Calculated properties

Ac2Ni2In [Cmmm] by DFT (r2SCAN) -> average Bader volume of Ac 26.9 Å3, average Bader volume of Ni 19.8 Å3, average Bader volume of In 34.5 Å3
CaYAuGa [P4mm, no. 99] by DFT (r2SCAN) -> average Bader volume of Ca 14.6 Å3, average Bader volume of Y 16.1 Å3, average Bader volume of Au 32.6 Å3, average Bader volume of Ga 30.9 Å3
Rb4LiPa3S8 [R-3m] by r2SCAN+rVV10 -> average Bader volume of Rb 27.3 Å3, average Bader volume of Li 4.3 Å3, average Bader volume of Pa 20.7 Å3, average Bader volume of S 32.6 Å3
RbNa₂TaO₄ [I4̄2m, no. 121] by DFT (r2SCAN) -> average Bader volume of Rb 25.1 Å3, average Bader volume of Na 9.3 Å3, average Bader volume of Ta 12.1 Å3, average Bader volume of O 19.6 Å3
Ca₂Pt₂Cd [Immm, no. 71] by DFT (r2SCAN) -> average Bader volume of Ca 13.9 Å3, average Bader volume of Pt 30.0 Å3, average Bader volume of Cd 23.4 Å3
Cs4RbReO6 [C2/m] by DFT (r2SCAN) -> average Bader volume of Cs 32.5 Å3, average Bader volume of Rb 26.4 Å3, average Bader volume of Re 8.9 Å3, average Bader volume of O 15.2 Å3
Sc₂AsP [P6₃/mmc, no. 194] by DFT (r2SCAN) -> average Bader volume of Sc 10.8 Å3, average Bader volume of As 30.0 Å3, average Bader volume of P 28.1 Å3
Li₆AuCd₅ [Immm, no. 71] by DFT (r2SCAN) -> average Bader volume of Li 3.6 Å3, average Bader volume of Au 34.3 Å3, average Bader volume of Cd 30.1 Å3
AgHgTeI [R3m] by r2SCAN+rVV10 -> average Bader volume of Ag 25.9 Å3, average Bader volume of Hg 30.0 Å3, average Bader volume of Te 39.1 Å3, average Bader volume of I 44.6 Å3
MgRh₂O₄ [Pnma, no. 62] by DFT (r2SCAN) -> average Bader volume of Mg 4.9 Å3, average Bader volume of Rh 11.7 Å3, average Bader volume of O 10.5 Å3
Nb2V2Mo3 [C2/m] by DFT (r2SCAN) -> average Bader volume of Nb 15.9 Å3, average Bader volume of V 11.8 Å3, average Bader volume of Mo 17.8 Å3
Mg15Zn [P-6m2] by DFT (r2SCAN) -> average Bader volume of Mg 14.4 Å3, average Bader volume of Zn 42.1 Å3
Rb₃AsSe₄ [Pnma, no. 62] by r2SCAN+rVV10 -> average Bader volume of Rb 29.3 Å3, average Bader volume of As 17.7 Å3, average Bader volume of Se 41.2 Å3
CuMnSbS4 [Imma] by DFT (r2SCAN) -> average Bader volume of Cu 14.2 Å3, average Bader volume of Mn 10.6 Å3, average Bader volume of Sb 16.7 Å3, average Bader volume of S 24.0 Å3
CuMn2(PO4)3 [P-1] by r2SCAN+U -> average Bader volume of Cu 10.9 Å3, average Bader volume of Mn 7.3 Å3, average Bader volume of P 2.8 Å3, average Bader volume of O 14.5 Å3
Er₃Fe₄Ge₄ [Immm, no. 71] by DFT (r2SCAN) -> average Bader volume of Er 15.5 Å3, average Bader volume of Fe 14.3 Å3, average Bader volume of Ge 21.5 Å3